Computed values

TlGaF6 in #47 by DFT (r2SCAN) → splitting between the top two valence bands at the VBM 0.21 eV, minimum interband spacing to the next-higher band over near-edge electron states 3.86 eV, minimum VB1–VB2 splitting over states near the VBM 0.11 eV
LiBiMgCl6 in R3 by r2SCAN+rVV10 → splitting between the top two valence bands at the VBM 0.57 eV, minimum interband spacing to the next-higher band over near-edge electron states 0.82 eV, minimum VB1–VB2 splitting over states near the VBM 0.37 eV